{"formula": "wurtzite ZnO", "sg": "P63mc", "xc": "r2SCAN+D3(BJ)-ATM", "hole mass (harmonic mean over directions) [m_e]": 0.569, "measured": "hole mass 0.59 m_e (overall value)"}
{"formula": "GaAlBN3", "sg": "P3m1", "xc": "optB88-vdW", "hole mass (harmonic mean over directions) [m_e]": 0.628}
{"formula": "CsLi2Sb", "sg": "Fm-3m, cubic", "xc": "PBEsol", "hole mass (harmonic mean over directions) [m_e]": 0.209, "elastic constant C11 [GPa]": 60.46, "elastic constant C12 [GPa]": 4.35, "elastic constant C44 [GPa]": -5.61}
{"formula": "BaSrZr2O6", "sg": "P4/mmm, tetragonal", "xc": "r²SCAN", "remark": "doubtful", "hole mass (harmonic mean over directions) [m_e]": 1.281}
{"formula": "lead zirconate", "sg": "Amm2, orthorhombic", "case": "(001) biaxial strain, ε_∥ = -3%, ε_⊥ = 0", "xc": "vdW-DF", "hole mass (harmonic mean over directions) [m_e]": 0.573}
{"formula": "LuY2O4Cl", "sg": "P4/mmm", "case": "at 3 GPa", "xc": "PBE", "remark": "doubtful", "hole mass (harmonic mean over directions) [m_e]": 1.148}
{"formula": "MgCd4ZnS6", "sg": "P3m1", "case": "+2.4% biaxial strain in the (10-10) plane, other dimensions held", "xc": "GLLB-SC", "hole mass (harmonic mean over directions) [m_e]": 0.579}
{"formula": "GaScN2", "sg": "Cm, monoclinic", "case": "in the GaAlN2 lattice", "xc": "PBEsol", "remark": "doubtful", "hole mass (harmonic mean over directions) [m_e]": 1.776}
{"formula": "La2YAlO6", "sg": "P3m1, trigonal", "xc": "PBEsol", "hole mass (harmonic mean over directions) [m_e]": 3.889}
{"formula": "Pb3TiZr2O9", "sg": "Cmmm, orthorhombic", "case": "under 3 GPa pressure", "xc": "r²SCAN", "remark": "doubtful", "hole mass (harmonic mean over directions) [m_e]": 0.512}
{"formula": "alpha-alane (aluminum hydride)", "case": "+1% axial strain in the [0001] direction", "xc": "PBE", "remark": "doubtful", "hole mass (harmonic mean over directions) [m_e]": 2.772}
{"formula": "KLiH2Te2", "sg": "Pm", "case": "+1.6% uniaxial strain along [001]", "xc": "PBE", "hole mass (harmonic mean over directions) [m_e]": 0.818, "energy relative to the unstrained cell [meV/atom]": 0.271, "uniaxial stress, positive in tension [GPa]": 0.232}
{"formula": "lutetium fluoride", "sg": "P-3c1, trigonal", "case": "uniaxial strain ∥ [0001]: +3.6%, transverse dimensions constant", "xc": "PBE+D3", "hole mass (harmonic mean over directions) [m_e]": 3.207}
{"formula": "CdZn3Se4", "sg": "P-43m, cubic", "case": "(001) in-plane biaxial strain of +1.6%", "xc": "PBEsol", "hole mass (harmonic mean over directions) [m_e]": 0.190, "energy relative to the unstrained cell [meV/atom]": 2.257, "mean in-plane stress, positive in tension [GPa]": 1.019}
{"formula": "RbKCd2F6", "sg": "Fm-3m, cubic", "xc": "PBEsol", "remark": "doubtful", "hole mass (harmonic mean over directions) [m_e]": 0.894}
{"formula": "potassium molybdate", "sg": "Fd-3m, cubic", "xc": "r²SCAN", "hole mass (harmonic mean over directions) [m_e]": 3.015}
{"formula": "lithium bromide", "sg": "Fm-3m, cubic", "case": "in the LiCl lattice", "xc": "GLLB-SC", "hole mass (harmonic mean over directions) [m_e]": 0.799}
{"formula": "SrC2N2Se2", "sg": "C2/c", "case": "-2.4% uniaxial strain along [001]", "xc": "PBE+D3(BJ)", "remark": "doubtful", "hole mass (harmonic mean over directions) [m_e]": 2.132}
{"formula": "Pb2ZrHfO6", "sg": "Fm-3m, cubic", "xc": "PBE", "hole mass (harmonic mean over directions) [m_e]": 0.456}
{"formula": "Cd4PTe2Br", "sg": "Pmm2, orthorhombic", "case": "+0.8% axial strain in the [100] direction", "xc": "PW91", "hole mass (harmonic mean over directions) [m_e]": 0.348, "energy relative to the unstrained cell [meV/atom]": 0.255, "uniaxial stress, positive in tension [GPa]": 0.306}
{"formula": "InGa3Al2N6", "sg": "Cm, monoclinic", "case": "-2% axial strain in the [100] direction", "xc": "PBEsol", "hole mass (harmonic mean over directions) [m_e]": 0.596, "energy relative to the unstrained cell [meV/atom]": 3.865, "uniaxial stress, positive in tension [GPa]": -5.172}
{"formula": "Sn2OF2", "sg": "C2/m", "case": "-0.5% biaxial strain in the (001) plane", "xc": "LDA", "remark": "doubtful: the k-points may have missed a band edge, or a crossing of bands", "hole mass (harmonic mean over directions) [m_e]": 0.826}
{"formula": "24R-SiC", "sg": "R3m", "case": "+1% biaxial strain in the (0001) plane", "xc": "GFN1-xTB (tight binding)", "hole mass (harmonic mean over directions) [m_e]": 0.745, "measured": "unstrained SiC (4H, P63mc): hole mass 1 m_e (density-of-states)"}
{"formula": "ScAl5N6", "sg": "C2/m, monoclinic", "case": "-1% axial strain in the [010] direction", "xc": "mBJ", "hole mass (harmonic mean over directions) [m_e]": 0.620}
{"formula": "CaZn2N2", "sg": "P-3m1", "xc": "r²SCAN", "hole mass (harmonic mean over directions) [m_e]": 0.324}
{"formula": "Pb3ZrTi2O9", "sg": "Pmm2", "case": "+2% biaxial strain in the (010) plane", "xc": "vdW-DF-C09", "hole mass (harmonic mean over directions) [m_e]": 0.488, "energy relative to the unstrained cell [meV/atom]": 6.473, "mean in-plane stress, positive in tension [GPa]": 3.696}
{"formula": "In2Al2S5O", "sg": "C2, monoclinic", "case": "-2% axial strain in the [100] direction", "xc": "PBEsol", "hole mass (harmonic mean over directions) [m_e]": 0.511, "energy relative to the unstrained cell [meV/atom]": 2.284, "uniaxial stress, positive in tension [GPa]": -2.090}
{"formula": "InAlSb2", "sg": "P3m1, trigonal", "xc": "GLLB-SC", "hole mass (harmonic mean over directions) [m_e]": 0.134}
{"formula": "CdMg2ZnS3Se", "sg": "Cm", "case": "-2.4% biaxial strain in the (001) plane", "xc": "r²SCAN", "hole mass (harmonic mean over directions) [m_e]": 0.532, "energy relative to the unstrained cell [meV/atom]": 5.420, "mean in-plane stress, positive in tension [GPa]": -1.564}
{"formula": "Li3AsO4", "sg": "Pmn21", "case": "+2.4% uniaxial strain along [001]", "xc": "PBEsol", "hole mass (harmonic mean over directions) [m_e]": 2.907, "energy relative to the unstrained cell [meV/atom]": 1.884, "uniaxial stress, positive in tension [GPa]": 2.486}
{"formula": "PbCdSSe", "sg": "R3m, rhombohedral", "xc": "LDA (VWN)", "hole mass (harmonic mean over directions) [m_e]": 0.509}
{"formula": "MgZn2O3", "sg": "Imm2, orthorhombic", "case": "-2% axial strain in the [010] direction", "xc": "vdW-DF", "hole mass (harmonic mean over directions) [m_e]": 0.743}